DFT results

As<sub>3</sub>LaMn<sub>3</sub>Na<sub>3</sub>O<sub>15</sub> in #176
functional: r2SCAN+U
mean Mn spin moment together with the spin it induces in its surroundings: 4 Bohr magnetons

AgHfIn<sub>2</sub> in #123
functional: r2SCAN
stiffness matrix element C<sub>11</sub>: 147 GPa
stiffness matrix element C<sub>12</sub>: 77.6 GPa
stiffness matrix element C<sub>13</sub>: 74.2 GPa
stiffness matrix element C<sub>33</sub>: 156 GPa
stiffness matrix element C<sub>44</sub>: 55.5 GPa
stiffness matrix element C<sub>66</sub>: 55.6 GPa

MnNiRuSn in #216
functional: r2SCAN
electronic density of states at the Fermi level N(E<sub>F</sub>): 0.27 per eV per atom

Bi<sub>2</sub>Nb<sub>3</sub>Ti<sub>3</sub> in #155
functional: r2SCAN
net magnetic moment μ: 0.2 Bohr magnetons per atom